{"compound": "trigonal Y₃CuZn₂", "space_group": "P3̄m1, #164", "method": "LDA", "ΔHf [eV/atom]": -0.3}